{"formula": "N on O's site in amorphous In-Ga-Zn oxide (In:Ga:Zn = 1:4:1)", "case": "at an O site originally bonded to Ga at 1.88 Å, Ga at 1.89 Å, Ga at 2.00 Å", "xc": "HISS", "remark": "a learned potential made the glass; not checked against measurements, and a related check on crystals missed; a single hole may be bound too weakly; one site in one model; may include the glass's own relaxation; includes a lasting rearrangement of the glass", "transition level below conduction band (+1/0) [eV]": 1.84, "transition level above valence band (+1/0) [eV]": 2.16}
{"formula": "N on O's site in amorphous Ga-Zn oxide (Ga:Zn = 2:1)", "case": "at an O site originally bonded to Ga at 1.81 Å, Ga at 1.88 Å, Zn at 1.99 Å", "xc": "HISS", "remark": "a learned potential made the glass; not checked against measurements, and a related check on crystals missed; a single hole may be bound too weakly; one site in one model", "transition level below conduction band (+1/0) [eV]": 2.40, "transition level below conduction band (0/-1) [eV]": 1.19, "transition level above valence band (+1/0) [eV]": 1.87, "transition level above valence band (0/-1) [eV]": 3.07}
{"formula": "H interstitial defect in amorphous Ga2O3", "case": "average over samples", "xc": "HISS", "remark": "a learned potential made the glass; not checked against measurements", "transition level below conduction band (+1/-1, between each charge's most stable site, counting only the hydride at -1) [eV]": 0.21, "transition level below conduction band (+1/-1, between each charge's most stable site) [eV]": 0.32}
{"formula": "interstitial O in amorphous In-Ga-Zn oxide (In:Ga:Zn = 1:3:2)", "case": "at a site where it rests at charge 0 as a peroxide ion, with O bonded to Ga at 1.89 Å, In at 2.13 Å, and O bonded to Ga at 1.93 Å, In at 2.55 Å", "xc": "hybrid DFT (HSE06)", "remark": "a learned potential made the glass; not checked against measurements, and a related check on crystals missed; a single hole may be bound too weakly; one site in one model", "transition level below conduction band (0/-1) [eV]": 0.71, "transition level below conduction band (-1/-2) [eV]": 1.73, "transition level above valence band (0/-1) [eV]": 2.02, "transition level above valence band (-1/-2) [eV]": 0.99}
{"formula": "O interstitial in amorphous Ga-Zn-O (Ga:Zn = 5:1)", "case": "at a site where it rests at charge 0 as a peroxide ion, with O bonded to Ga at 1.89 Å, and O bonded to Ga at 1.93 Å, Ga at 1.96 Å", "xc": "HISS", "remark": "a learned potential made the glass; not checked against measurements, and a related check on crystals missed; a single hole may be bound too weakly; one site in one model", "transition level below conduction band (0/-1) [eV]": 1.14, "transition level below conduction band (-1/-2) [eV]": 2.34, "transition level above valence band (0/-1) [eV]": 3.24, "transition level above valence band (-1/-2) [eV]": 2.04}
{"formula": "hydrogen interstitial (H_i) in a-In-Ga-Zn-O with In:Ga:Zn = 3:1:1", "case": "independent structural model 4 with 168 atoms", "xc": "HISS", "remark": "a learned potential made the glass; not checked against measurements", "transition level below conduction band (+1/-1, between each charge's most stable site, counting only the hydride at -1) [eV]": -0.76, "transition level below conduction band (+1/-1, between each charge's most stable site) [eV]": -0.52}
{"formula": "N on O's site in amorphous In-Ga-Zn oxide (In:Ga:Zn = 3:2:1)", "case": "at an O site originally bonded to Ga at 1.91 Å, In at 2.17 Å, In at 2.21 Å, Zn at 2.24 Å", "xc": "hybrid DFT (HSE06)", "remark": "a learned potential made the glass; not checked against measurements, and a related check on crystals missed; a single hole may be bound too weakly; one site in one model", "transition level below conduction band (+1/0) [eV]": 1.03, "transition level below conduction band (0/-1) [eV]": 0.89, "transition level above valence band (+1/0) [eV]": 1.35, "transition level above valence band (0/-1) [eV]": 1.49}
{"formula": "Cl on O's site in amorphous In-Ga-Zn oxide (In:Ga:Zn = 2:2:1)", "case": "at an O site originally bonded to Ga at 1.93 Å, In at 2.09 Å, Zn at 2.15 Å, In at 2.15 Å", "xc": "HISS", "remark": "a learned potential made the glass; not checked against measurements; one site in one model; includes a lasting rearrangement of the glass", "transition level below conduction band (+1/-1) [eV]": -0.10}
{"formula": "O interstitial defect in amorphous In2O3", "case": "where, in charge state 0, a peroxide bond joins an O with 2.15 and 2.40 Å bonds to In and an O with 2.20, 2.23 and 2.26 Å bonds to In", "xc": "DD-PBE0", "remark": "a learned potential made the glass; not checked against measurements, and a related check on crystals missed; one site in one model", "transition level below conduction band (0/-2) [eV]": 0.68, "transition level above valence band (0/-2) [eV]": 1.86}
{"formula": "single H substituting for one O in amorphous In–Zn oxide of composition In:Zn = 1:2", "case": "mean over 6 sites with 2 In and 2 Zn nearby", "xc": "hybrid DFT (HSE06)", "remark": "a learned potential made the glass; not checked against measurements; the RPA puts such levels lower in energy; some of its traps are shallow in r2SCAN, and may ionise in a larger cell", "transition level below conduction band (+1/-1) [eV]": -0.94, "transition level below conduction band (+1/-1, after any downhill hop at each charge) [eV]": -0.99}
{"formula": "O_i in amorphous InGaZnO4 generated with a cooling rate of 270 K/ps", "case": "peroxide dumbbell when relaxed at charge 0, O–Zn 1.94/1.98 Å at one end, O–Zn 1.93 Å and O–In 2.15 Å at the other", "xc": "DD-PBE0", "remark": "a learned potential made the glass; not checked against measurements, and a related check on crystals missed; one site in one model", "transition level below conduction band (0/-2) [eV]": 1.10, "transition level above valence band (0/-2) [eV]": 2.24}
{"formula": "N on O's site in amorphous Ga-Zn oxide (Ga:Zn = 1:2)", "case": "at an O site originally bonded to Ga at 1.83 Å, Ga at 1.85 Å, Zn at 1.99 Å", "xc": "DFT (r2SCAN)", "remark": "a learned potential made the glass; not checked against measurements, and a related check on crystals missed; a single hole may be bound too weakly; one site in one model", "transition level below conduction band (+1/0) [eV]": 1.45, "transition level below conduction band (0/-1) [eV]": 1.08, "transition level above valence band (+1/0) [eV]": 0.11, "transition level above valence band (0/-1) [eV]": 0.48}
{"formula": "an O vacancy in amorphous In-Ga-Zn oxide (In:Ga:Zn = 1:1:2)", "case": "mean over 3 sites with 1 Ga + 2 Zn around the O site", "xc": "hybrid DFT (HSE06)", "remark": "a learned potential made the glass; not checked against measurements; the RPA puts such levels lower in energy; some of its traps are shallow in r2SCAN, and may ionise in a larger cell", "transition level below conduction band (+2/0) [eV]": 0.02, "transition level below conduction band (+2/0, with both charges kept at one site) [eV]": 0.02}
{"formula": "F dopant at the O site of amorphous In-Ga-O with cation ratio In:Ga = 1:5", "case": "in place of an O atom that had three Ga nearest neighbors at 1.85, 1.90 and 1.91 Å", "xc": "hybrid DFT (HSE06)", "remark": "a learned potential made the glass; not checked against measurements; one site in one model", "transition level below conduction band (+1/-1) [eV]": -0.01}
{"formula": "H interstitial in amorphous In-Zn-O (In:Zn = 1:5)", "case": "independent structural model 2 with 150 atoms", "xc": "DD-PBE0", "remark": "a learned potential made the glass; not checked against measurements", "transition level below conduction band (+1/-1, between each charge's most stable site, counting only the hydride at -1) [eV]": -0.92, "transition level below conduction band (+1/-1, between each charge's most stable site) [eV]": -0.89}
{"formula": "N dopant at the O site of amorphous In-Ga-O with cation ratio In:Ga = 1:2", "case": "first shell of the O site before the defect is introduced: Ga at 1.78 Å, In at 2.05 and 2.12 Å", "xc": "DFT (r2SCAN)", "remark": "a learned potential made the glass; not checked against measurements, and a related check on crystals missed; a single hole may be bound too weakly; one site in one model", "transition level below conduction band (0/-1) [eV]": 0.17, "transition level above valence band (0/-1) [eV]": 1.57}
{"formula": "N on O's site in amorphous In-Ga-Zn oxide (In:Ga:Zn = 4:2:3)", "case": "mean over sites", "xc": "HISS", "remark": "a learned potential made the glass; not checked against measurements, and a related check on crystals missed; a single hole may be bound too weakly", "transition level below conduction band (+1/0) [eV]": 1.31, "transition level below conduction band (0/-1) [eV]": 0.94, "transition level above valence band (+1/0) [eV]": 1.82, "transition level above valence band (0/-1) [eV]": 2.19}
{"formula": "F on O's site in amorphous Ga-Zn oxide (Ga:Zn = 1:5)", "case": "at an O site originally bonded to Zn at 1.93 Å, Zn at 1.95 Å, Zn at 1.95 Å, Zn at 2.02 Å", "xc": "DD-PBE0", "remark": "a learned potential made the glass; not checked against measurements; one site in one model; the ion has left its site, so it's more like an interstitial near a neutral vacancy", "transition level below conduction band (+1/-1) [eV]": 0.30}
{"formula": "N_O defect in a-In-Ga-Zn-O with a cation ratio of In:Ga:Zn = 10:1:1", "case": "in place of an O atom that had three In nearest neighbors at 2.01, 2.12 and 2.14 Å", "xc": "DFT (r2SCAN)", "remark": "a learned potential made the glass; not checked against measurements, and a related check on crystals missed; the RPA puts such levels lower in energy; one site in one model", "transition level below conduction band (+1/-1) [eV]": 0.25}
{"formula": "interstitial O in amorphous In-Ga-Zn oxide (In:Ga:Zn = 2:3:1)", "case": "at a site where it rests at charge 0 as a peroxide ion, with O bonded to Ga at 1.89 Å, In at 2.37 Å, and O bonded to Ga at 1.94 Å, In at 2.20 Å", "xc": "DFT (r2SCAN)", "remark": "a learned potential made the glass; not checked against measurements, and a related check on crystals missed; the RPA puts such levels lower in energy; one site in one model", "transition level below conduction band (0/-2) [eV]": 0.74}
{"formula": "Cl_O defect in a-In-Ga-Zn-O with a cation ratio of In:Ga:Zn = 5:1:6", "case": "site: O, original bonds: O–Zn 1.90 Å, O–Zn 1.93 Å, O–In 2.09 Å", "xc": "hybrid DFT (HSE06)", "remark": "a learned potential made the glass; not checked against measurements; one site in one model; the ion has left its site, so it's more like an interstitial near a neutral vacancy; includes a lasting rearrangement of the glass", "transition level below conduction band (+1/-1) [eV]": -1.17}
{"formula": "doubly H-occupied O vacancy in amorphous indium gallium oxide (In/Ga = 2/1)", "case": "site mean", "xc": "DFT (r2SCAN)", "remark": "a learned potential made the glass; not checked against measurements; the RPA puts such levels lower in energy", "transition level below conduction band (+2/0) [eV]": -1.05, "transition level below conduction band (+2/0, after any downhill hop at each charge) [eV]": -1.02}
{"formula": "N dopant at the O site of amorphous In-Zn-O with cation ratio In:Zn = 1:3", "case": "on a fourfold-coordinated O site with Zn (1.97, 1.99, 2.06 Å) and In (2.22 Å) neighbors in the pristine host", "xc": "HSE06 (relaxed in HSE06)", "remark": "a learned potential made the glass; not checked against measurements, and a related check on crystals missed; the RPA puts such levels lower in energy; one site in one model", "transition level below conduction band (+1/-1) [eV]": 0.76}
{"formula": "O vacancy in amorphous In–Zn–O with a cation ratio In:Zn of 2:1", "case": "average over samples", "xc": "DFT (r2SCAN)", "remark": "a learned potential made the glass; not checked against measurements; the RPA puts such levels lower in energy; some of its traps are shallow in r2SCAN, and may ionise in a larger cell", "transition level below conduction band (+2/0, between each charge's most stable site) [eV]": -0.67}